DFT results

| crystal | symmetry | system | functional | remark | highest phonon wavenumber at q = 0 (without LO–TO splitting) [cm⁻¹] |
|---|---|---|---|---|---|
| hexagonal ordered InGa0.5Al0.5O3 | P-6m2 | - | PET-OMAD-S (machine-learned potential) | without LO-TO splitting | 708 |
| trigonal Pd2Pt3 | P-3m1 | on the lattice of Pt3Au2 | PBEsol | without LO-TO splitting | 171 |
| Rb3BiSe4 | I-43m | - | BEEF-vdW | without LO-TO splitting | 182 |
| cubic NbGaO4 | F-43m | - | WC | without LO-TO splitting | 1007 |
| CuInTe2 | R3m | - | PBEsol | without LO-TO splitting | 188 |
| InGaSb2 | R3m | - | r²SCAN | without LO-TO splitting | 214 |
| La3Te2S | P-3m1 | - | HSE06 | without LO-TO splitting | 253 |
| monoclinic CdAg2GeTe2Se2 | C2 | +1.5% biaxial strain in the (100) plane | PET-OMAD-S (machine-learned potential) | without LO-TO splitting | 242 |